Computed values

Q: What does PBEsol (partly with r²SCAN force constants) + T-matrix and Boltzmann transport give for Co_Ga in wurtzite GaN (+2 charge state, 1 × 10²⁰ defects per cm³, excluding phonon scattering by free carriers) (remark: the same calculation in r2SCAN missed its lab check on dopants that give free carriers; the defect's scattering is probably a little low; the change in the bonds probably reaches beyond the atoms calculated; from a small supercell, whose images affect the defect strongly)?
A: The lattice thermal conductivity perpendicular to the c axis at 300 K is 154 W/(m·K) and the c-axis lattice thermal conductivity κ_L at 300 K is 147 W/(m·K).